Computed values

When Cd6S3SeTe2 [P3m1, no. 156] is calculated with PET-OMat-S (machine-learned potential), the B_0 is 43 GPa. We ran PET-OMat-S (machine-learned potential) on SnSi5Ge6 [P3m1, no. 156] and found that its B_0 is 66 GPa.